Simulation summary

Q: What does r2SCAN give for arsenic-doped diamond (Fd-3m, 0.781% of C sites substituted, 1.4×10²¹ cm⁻³) (periodic arrangement of neutral dopant atoms, cell size and shape as in the undoped r2SCAN bulk)?
A: The mean linear lattice strain if the cell were freed is 0.562 % and the linear lattice strain per dopant density is 4.05 Å³.